Computed values

[r²SCAN + one-dimensional multiphonon theory with HSE06 coupling] 4H-CSi, vacant silicon site neighboring a substitutional phosphorus impurity at the carbon site (VSi–PC), Si on h and C on k, m = 0 μB at charge -1, m = 1 μB at charge -2, q = -2 in a metastable configuration (remark: the same atoms are lower as another defect; such values missed their lab check badly, and real capture can be far faster): direct multiphonon capture cross-section at 300 K (electron capture at charge -1) = 6e-17 cm²
[DFT-PBEsol] perovskite SrTiO3 with 1 substitutional Sc_Ti and 1 interstitial H in 8 formula units, zero-stress geometry in P1, lowest-energy atomic arrangement found, axes chosen so that apc ≤ bpc ≤ cpc (remark: not checked against measurements; the cell is polar, so this may be a frozen ferroelectric's response; its symmetry isn't settled; omits the quantum motion that keeps real SrTiO3 non-polar; includes local shifts around the defects): ionic polarization from formal charges = 11.6 μC/cm²
[scalar-relativistic r²SCAN] two-atom system of uncharged F and Hf in free space, lowest-lying electronic state obtained: highest occupied orbital energy (0.5 Å apart) = -4.81 eV, highest occupied orbital energy (0.6 Å apart) = -3.34 eV, highest occupied orbital energy (0.7 Å apart) = -2.16 eV, highest occupied orbital energy (0.8 Å apart) = -3.10 eV, highest occupied orbital energy (0.9 Å apart) = -3.03 eV, highest occupied orbital energy (1 Å apart) = -3.71 eV
[r²SCAN with spin–orbit coupling] orthorhombic Pt2SiY in Pnma, r2SCAN-relaxed structure, c < b < a: ballistic conductance per area (across the (001) plane) = 0.308 ×10¹⁵ S/m², ballistic conductance per area (across the (100) plane) = 0.211 ×10¹⁵ S/m², ballistic conductance per area (across the (010) plane) = 0.325 ×10¹⁵ S/m², ballistic conductance per area (across the (110) plane) = 0.266 ×10¹⁵ S/m², ballistic conductance per area (across the (101) plane) = 0.281 ×10¹⁵ S/m², ballistic conductance per area (across the (011) plane) = 0.305 ×10¹⁵ S/m²
[DFT (r2SCAN)] amorphous 5:1:3 indium-gallium-zinc oxide, O atom (bonded to 2 In and 2 Zn; 3.30 Å from the defect) at an O vacancy holding one H (charge +1; as H on metal; the missing O was bonded to 2 In, 1 Ga and 1 Zn; nearest metals Ga at 2.0 Å, In at 2.3 Å, In at 2.5 Å, Zn at 2.5 Å and In at 3.4 Å) (remark: not checked against measurements; a learned potential made the glass; without the cell's charged background, about 0.2 eV higher per unit of positive charge; with the core hole its sign may differ): initial-state O 1s binding-energy shift (relative to its element's mean in the defect-free film) = -0.49 eV, initial-state O 1s binding-energy shift (relative to the same atom without the defect) = -0.09 eV
[r²SCAN with HSE06 band edges] tetragonal ordered Ge0.25Si0.75 in P-4m2, interstitial fluorine (F_i), chemically ordered alloy (remark: a lower state may be missing; this method missed its lab check): transition level above valence band (+1/-1) = 0.58 eV, transition level below conduction band (+1/-1) = 0.35 eV
[HSE06 on r²SCAN geometries] Ga2O3 in the amorphous state, O atom (bonded to 4 Ga at 1.90 to 2.11 Å), pristine structure from quench run 1 (remark: such values missed their lab check; a learned potential made the glass): quadrupole coupling C_Q of ¹⁷O = 1.90 MHz
[ωB97M-V/SMD//B3LYP-D4 with 12 explicit outer waters] aqueous [SnCl(OH)2]⁻ ion, S = 0 state in trigonal-pyramidal geometry: total intrinsic atomic orbital charge on the outer waters = -0.31 e
[DD-RSH-CAM] α-OSn, substitutional iron impurity at the tin site (FeSn) (remark: this method missed its lab check): only stable charge = 0.00 e
[ωB97M(2) with measured sublimation enthalpies and rev-vdW-DF2's formation energy of the solid] reaction Ru(acac)2(CO)2(g) + 4/3 Al(CH3)3(g) → RuAl(s) + 1/3 Al(acac)(CH3)2(g) + 5/3 CH3CCC(CH3)O(g) + 17/6 CO(g) + 5/2 CH4(g) + 5/6 H2O(g), acac: acetylacetonate (remark: the same calculation in ωB97M-V missed its lab check): reaction enthalpy at 298 K = 2.42 eV
[ωB97X-D3(BJ)] homogeneous gas-phase silylation step TaBr5 + SiH2Cl2 → Ta(SiHCl2)Br4 + HBr: Ta-Br distance (reacting bond in the first reactant) = 2.46 Å, Ta-Br Mayer bond order (reacting bond in the first reactant) = 1.15, Hirshfeld charge on the Ta in the first reactant = 0.48 e, H-Si distance (reacting bond in the second reactant) = 1.47 Å, H-Si Mayer bond order (reacting bond in the second reactant) = 0.94
[harmonic transition-state theory on rev-vdW-DF2] the reaction NH3* + Cl* → NH2* + HCl* on Cu(111) (remark: this method missed its lab check on barriers): log10 of the forward rate constant in s⁻¹ (200 °C, per site at unit coverages) = -3.0, log10 of the forward rate constant in s⁻¹ (300 °C, per site at unit coverages) = -0.2, log10 of the forward rate constant in s⁻¹ (400 °C, per site at unit coverages) = 1.8, log10 of the backward rate constant in s⁻¹ (300 °C, per site at unit coverages) = 12.5
[r²SCAN with spin–orbit coupling + Boltzmann transport with a constant relaxation time] Ru9Zn7Sb8 in Fm-3m, r2SCAN structure (remark: the same calculation in r2SCAN missed its lab check on Hall coefficients for a constant mean free path; the mean Hall coefficient's sign depends on the scattering that is assumed): ordinary weak-field Hall coefficient at 295 K (negative if electron-like) = -1.64 ×10⁻¹⁰ m³/C
[r²SCAN+rVV10] pristine (001) facet of monoclinic-phase ZrO2, etch step HCl(g) → Cl (on 2 Zr) + H (on 1 O) (HCl splitting its H-Cl bond, starting over Zr and O), in-plane cell area of 1.07 nm² (remark: not checked against measurements; other bonds change too; the surface is metastable, as it has a lower form): energy of the same dissociation (from the separated reactants to its lowest product found, which may be bonded otherwise than in the equation) = -2.74 eV
[transition-state theory on ωB97M-V//r²SCAN+rVV10] amorphous SiO2 with 4.1 OH per nm², HfI4 adsorbed on a full inhibitor layer of bis(dimethylamino)dimethylsilane (bound by SiMe2(NMe2)2 + H* → SiC4H12N* + C2H7N; 2.1 per nm²), 1.45 nm² cell, gas at 10 Pa (remark: not checked against measurements; one patch of a glass that a learned potential made; the slab has a lower form; with estimated vibrations): log10 of the equilibrium fractional coverage by the intact molecule, ignoring reactions (250 °C) = -3.5
[LAK on r²SCAN geometries] amorphous In-Ga-Zn oxide (In:Ga:Zn = 1:1:2), O atom (bonded to 2 In and 2 Zn; 3.12 Å from the defect) at an O vacancy (charge +2; the missing O was bonded to 2 In and 2 Zn; nearest metals Zn at 2.0 Å, In at 2.4 Å, In at 2.4 Å, Zn at 3.0 Å and Ga at 3.4 Å) (remark: such values missed their lab check; a learned potential made the glass; includes a lasting rearrangement of the glass): quadrupole coupling C_Q of ¹⁷O = -2.90 MHz